{"compound": "half-Heusler TiNiGe", "space_group": "#216", "method": "GGA-PBEsol", "hole effective mass (harmonic mean over directions) [m_e]": 0.877, "shear modulus (VRH average) [GPa]": 90.35, "isotropic Young's modulus in the Voigt–Reuss–Hill (VRH) scheme [GPa]": 228.1, "C11 [GPa]": 263.8, "C12 [GPa]": 108.2}
{"compound": "tetragonal ScGaAl₂N₄", "space_group": "#99", "method": "GGA-PBE", "hole effective mass (harmonic mean over directions) [m_e]": 0.316}
{"compound": "tetragonal TiSiC₂", "space_group": "#115", "system": "(110) biaxial strain, ε = -1%", "method": "BLYP", "hole effective mass (harmonic mean over directions) [m_e]": 1.281, "ΔE vs. the undeformed cell [meV atom⁻¹]": 1.694, "average in-plane stress (σ_xx + σ_yy)/2 (tensile > 0) [GPa]": -2.171}
{"compound": "cubic Ca₂MgWO₆ (calcium magnesium tungstate)", "space_group": "#225", "method": "GGA-PBEsol", "remark": "doubtful", "hole effective mass (harmonic mean over directions) [m_e]": 1.265}
{"compound": "cristobalite-type boron orthophosphate", "space_group": "#82", "system": "at p = 4.5 GPa", "method": "PBE+D3(BJ)", "remark": "doubtful", "hole effective mass (harmonic mean over directions) [m_e]": 2.201}
{"compound": "cubic CaF₂ (calcium difluoride)", "space_group": "#225", "system": "(001) biaxial strain, ε = -1.5%", "method": "GGA-PBEsol", "hole effective mass (harmonic mean over directions) [m_e]": 1.841, "ΔE vs. the undeformed cell [meV atom⁻¹]": 4.277, "average in-plane stress (σ_xx + σ_yy)/2 (tensile > 0) [GPa]": -2.914}
{"compound": "cubic HfPtSi", "space_group": "#216", "system": "(001) biaxial strain, ε = -1.2%", "method": "GGA-PBEsol", "hole effective mass (harmonic mean over directions) [m_e]": 0.432, "shear modulus (VRH average) [GPa]": 71.86, "isotropic Young's modulus in the Voigt–Reuss–Hill (VRH) scheme [GPa]": 190.6, "ΔE vs. the undeformed cell [meV atom⁻¹]": 3.875, "average in-plane stress (σ_xx + σ_yy)/2 (tensile > 0) [GPa]": -2.776}
{"compound": "YScIn2N4", "space_group": "P4mm", "method": "SCAN", "hole effective mass (harmonic mean over directions) [m_e]": 0.733}
{"compound": "rhombohedral MgSiO₃ (magnesium metasilicate)", "space_group": "#167", "method": "GGA-PBE", "hole effective mass (harmonic mean over directions) [m_e]": 2.764}
{"compound": "half-Heusler HfPtGe", "space_group": "#216", "system": "+2.4% uniaxial deformation along [001]", "method": "AM05", "hole effective mass (harmonic mean over directions) [m_e]": 0.311}
{"compound": "AlN (aluminium nitride)", "method": "GGA-PBEsol", "hole effective mass (harmonic mean over directions) [m_e]": 0.651, "shear modulus (VRH average) [GPa]": 119.3, "isotropic Young's modulus in the Voigt–Reuss–Hill (VRH) scheme [GPa]": 299.0, "C11 [GPa]": 379.9, "C12 [GPa]": 137.2, "observed": "shear modulus = 131 GPa, Young's modulus = 345 GPa (bulk value), C11 = 390 GPa (hexagonal, single crystal, extracted by fitting measured SAW data, surface acoustic wave velocities), C12 = 145 GPa (wurtzite)"}
{"compound": "tetragonal InAl₃P₄", "space_group": "#115", "system": "in the unit cell of InGa₃P₄", "method": "DFT-LDA", "hole effective mass (harmonic mean over directions) [m_e]": 0.309}
{"compound": "tetragonal Sc₂AlN₃", "space_group": "#139", "method": "revPBE", "hole effective mass (harmonic mean over directions) [m_e]": 0.343}
{"compound": "ScAlN2", "space_group": "R3m", "system": "+0.8% uniaxial strain along [1-100]", "method": "BLYP", "remark": "doubtful", "hole effective mass (harmonic mean over directions) [m_e]": 2.239}
{"compound": "ZnTe (zinc telluride)", "system": "(001) biaxial strain, ε = -0.5%", "method": "WC", "hole effective mass (harmonic mean over directions) [m_e]": 0.180, "observed": "unstrained ZnTe (F-43m): hole mass = 0.65 m_e (298 K)"}
{"compound": "tetragonal Ba₂ZnN₂", "space_group": "#139", "method": "GGA-PBEsol", "remark": "doubtful", "hole effective mass (harmonic mean over directions) [m_e]": 0.919}
{"compound": "rock salt strontium monoselenide", "space_group": "#225", "system": "+0.75% uniaxial deformation along [001]", "method": "WC", "hole effective mass (harmonic mean over directions) [m_e]": 0.405}
{"compound": "defect chalcopyrite mercury gallium sulfide", "method": "DFT-LDA", "hole effective mass (harmonic mean over directions) [m_e]": 0.349}
{"compound": "tetragonal CaC₂ (calcium dicarbide)", "space_group": "#139", "system": "at p = 10 GPa", "method": "GGA-PBEsol", "remark": "doubtful", "hole effective mass (harmonic mean over directions) [m_e]": 2.076}
{"compound": "rhombohedral BeZnSe₂", "space_group": "#160", "system": "(0001) biaxial strain, ε = +1%", "method": "GGA-PBEsol", "hole effective mass (harmonic mean over directions) [m_e]": 0.327, "ΔE vs. the undeformed cell [meV atom⁻¹]": 1.635, "average in-plane stress (σ_xx + σ_yy)/2 (tensile > 0) [GPa]": 1.410}
{"compound": "wurtzite aluminum monophosphide", "method": "GGA-PBE", "hole effective mass (harmonic mean over directions) [m_e]": 0.448}
{"compound": "InScN2", "space_group": "P-4m2", "method": "GGA-PBE", "hole effective mass (harmonic mean over directions) [m_e]": 1.130}
{"compound": "KLi3I4", "space_group": "Pm-3m", "method": "GGA-PBE", "hole effective mass (harmonic mean over directions) [m_e]": 0.799, "shear modulus (VRH average) [GPa]": 8.86, "isotropic Young's modulus in the Voigt–Reuss–Hill (VRH) scheme [GPa]": 22.36, "maximum zone-centre vibrational frequency of the computational cell [cm-1]": 182.6, "VRH Poisson's ratio": 0.262, "longitudinal sound velocity v_l (polycrystalline) [km/s]": 2.788}
{"compound": "InAl2P2N", "space_group": "I-4m2", "method": "DFT-LDA", "hole effective mass (harmonic mean over directions) [m_e]": 0.198}